Simulation summary

According to GGA-PBEsol, the potassium oxide KO3 (I4/mcm) has a crystal density of 2.19 g/cc.

At the r²SCAN+rVV10 level, the tin iridium sulfide Sn3Ir2S3 (R-3) shows a shear modulus of 61 GPa and a Young's modulus of 155 GPa.

At the r²SCAN level, Mg2Ru5Sn3 (C2/m) shows a formation energy per atom of -0.14 eV/atom.

At the r²SCAN level, intermetallic HoScPd (Pnma) shows a cell volume per atom of 22.5 Å³ per atom.

At the HSE level, In2TiBr6 (P-31m) shows a computed bandgap energy of 0.98 eV.

At the a test of r²SCAN+U's magnetic order (no splitting calculated) level, the lithium manganese fluoride LiMnF4 (P2_1/c) shows an average altermagnetic spin splitting (HSE06) of 0.000 eV.

At the r²SCAN level, the lutetium platinum beryllium silicide LuPt2BeSi (P4/nmm) shows a cell volume per atom of 15.7 Å³ per atom.

According to r²SCAN, intermetallic Y3Sc2Sn3 (P6_3/mcm) (remark: the magnetic order is undecided) has a total magnetic moment per atom of 0.09 μB per atom.

At the r²SCAN level, the rubidium calcium arsenide RbCaAs (P4/nmm) shows a total magnetic moment per atom of 0.00 μB per atom.

At the r²SCAN+rVV10 level, the bismuth copper oxide Bi2CuO4 (I422) shows a total magnetic moment per atom of 0.00 μB per atom.

According to r²SCAN+U, Fe2CrSbO6 (P1) has a total magnetic moment per atom of 0.50 μB per atom.

According to GGA-PBE, spinel MgTi2S4 has a K0 of 76 GPa.